First-principles data

Tl3Pb2US6 (space group C2/m); r2SCAN+rVV10; U-site μ_spin magnitude (incl. SOC): 1.11 μB